DFT results

Formula	System	Theory	Remark	Result
pair of neutral Nb and Pd atoms in vacuum	zero of energy at infinitely separated atoms, lowest electronic state obtained	scalar-relativistic CCSD(T)	not checked against measurements; less sure, as one determinant describes the pair poorly	E_int at R = 0.6 Å 1555.6 eV; E_int at R = 1.1 Å 117.1 eV; E_int at R = 2 Å -1.893 eV; E_int at R = 2.2 Å -2.663 eV
5-atom Au cluster on the bare ZrN(100) surface	best structure from the search, no reaction with the substrate	GGA-PBEsol	the same calculation in r2SCAN+rVV10 missed its lab check; a larger cell may hold a lower, longer shape	Eb = [n E_adatom/slab − E_cluster/slab − (n − 1) E_slab]/n 0.14 eV; E_(N−1) + E1 − EN (adsorbed clusters and isolated adatom) 0.37 eV; formation energy per metal atom (reference: bulk metal) 0.36 eV; average energy per atom needed to remove all atoms of the cluster from the surface to vacuum as free atoms 3.37 eV; fragmentation energy into adsorbed clusters of 3 and 2 atoms 0.50 eV
amorphous SiO2 surface at a coverage of 4.1 OH per nm²	Cl atom (in Cl2Hf; bonded to Hf; one of 2 alike) of the adsorbed product of the step O-H* + O-HfCl3* → (O)2HfCl2* + HCl (earlier: HfCl4 binds at O-H and loses Cl as HCl), surface coverage 0.69 nm⁻²	HSE06 ΔSCF on r2SCAN+rVV10 geometries	its lab check passed, but had no case like this; one small patch, and a learned potential made the glass; the surface is metastable, as it has a lower form; the product may have lower forms	Cl 2p3/2 core-electron binding energy (CEBE) from the adsorbate-free substrate's vacuum level on a scale anchored to one measured line 205.40 eV
gas-phase reaction Ru(CH2CHCH2)2(cod) → Ru(cyclo[CH2CH2CHCHCH2CHCHCH])(CH2CHCH2) + CH3CHCH2	cod: 1,5-cyclooctadiene	rev-vdW-DF2//PBE0-D3(BJ)	the same calculation in ωB97M-V missed its lab check on main-group barriers	activation enthalpy of an individual reaction step at 298 K 231.8 kJ/mol
amorphous InGaZnO4 of low density (4.75 g/cm³)	Zn atom (bonded to 3 O at 1.84 to 1.96 Å), defect-free, quenched sample 7	r²SCAN	such values missed their lab check; a learned potential made the glass	⁶⁷Zn NMR quadrupolar coupling parameter C_Q 52.2 MHz; quadrupole asymmetry parameter η 0.63
gaseous AlC4Cl2H10N in the saturated vapor over solid Al2(NHtBu)2Cl4	molecular crystal, SG P21/c, 2 f.u./primitive cell, hypothetical packing modeled on the Ga analog	rev-vdW-DF2	this method missed its lab check on differences between like compounds; melting and decomposition are ignored; this method overstates metal-organics' vapor pressures, on average over tenfold; a very soft mode may overstate the entropy and pressure; this functional's sublimation energies depend on the pseudopotentials	mole fraction at the temperature giving a vapor pressure of 1 Torr 2.1e-10
YAG (YAG)	Ru_i	r2SCAN with HSE06 band edges	a lower state may be missing; less sure for a partly filled d or f shell; a charge may not be stable; the host's gap may be too narrow	(+/2+) charge transition level above the VBM 3.86 eV; (+/2+) charge transition level below the CBM 2.40 eV; (0/+) charge transition level above the VBM 4.07 eV; (0/+) charge transition level below the CBM 2.18 eV
one adsorbed Mn atom on an Ni(111) substrate	-	RPBE	-	d(ad–Ni), shortest, most stable site 2.41 angstrom; height above the topmost atom of the clean surface at the most stable adsorption site 1.90 angstrom; Bader charge q in the most favorable site 0.52 e; adatom spin moment magnitude (Hirshfeld) at the preferred adsorption site 4.38 μ_B; E_hcp − E_fcc -0.025 eV
NH2NH on NH-precovered Mo(110) (7.1 NH/nm²)	supercell area of 1.12 nm²	RPBE//rev-vdW-DF2	the same calculation in rev-vdW-DF2 missed its lab check on clean surfaces; the layer rearranges into a lower form than its reference; the layer has a lower arrangement that the search missed; the search may have missed a lower arrangement of the layer	formation energy w.r.t. NH3(g) + H2(g) 1.24 eV; adsorption energy relative to that on the clean surface (positive = destabilized) 0.68 eV
Si(110), with one H on each top Si atom	C atom (in CHF2; bonded to H and 2 F, and to Si of the surface) of reacted CF2 (turned into CHF2 (with H from the slab, on Si)), coverage 0.80 per nm²	PBEsol ΔSCF on r2SCAN+rVV10 geometries	other products may be lower	C 1s core-electron binding energy (CEBE) from the adsorbate-free substrate's vacuum level on a scale anchored to one measured line 292.83 eV
formation of CClBrI⁻ and H from the weakly bound fragment complex CHClBrI⁻ in the gas phase	-	ωB97M-V//ωB97X-D3(BJ)	not checked against measurements	ΔE of dissociation at 0 K 3.20 eV
t-phase ZrO2 (space group P42/nmc) with 9.38 cation% Ce	unstressed, disorder represented by a single Zr29Ce3O64 quasirandom cell	HSE06 on r2SCAN+rVV10 geometries	not checked against measurements	HOMO energy relative to the polar Pca2_1 phase, anion-aligned -0.20 eV; CBM position referenced to the CBM of the polar Pca21 phase, using anion alignment 0.02 eV